DFT results

r²SCAN gives CoNiPt (I4mm) an average Bader volume of Co of 10.4 Å3, an average Bader volume of Ni of 10.8 Å3 and an average Bader volume of Pt of 16.1 Å3.